Hg13Te2 (P-3m1); r2SCAN+rVV10; D_calc: 11.99 g/cm³; cohesion energy: 0.97 eV/atom; electronic DOS g(EF): 0.28 per eV per atom